Simulation summary

r2SCAN+rVV10 predicts that DyPSe₄ in P-1 has a ΔE_f of -0.99 eV atom⁻¹.